Fe5Al2Si (I4/mmm), (112) surface by r2SCAN -> vacuum work function 4.3 eV
CuMnO2 (C2/m) by Boltzmann equation in the hybrid HSE06 (remark: without scattering by spins) -> lattice thermal conductivity anisotropy κ_max/κ_min at 300 K (HSE06) 3.43, HSE06 lattice thermal conductivity along the least conductive direction at 300 K 9.65 W m-1 K-1, direction-averaged lattice thermal conductivity κ_lat at 300 K from the HSE06 phonon BTE 24.74 W m-1 K-1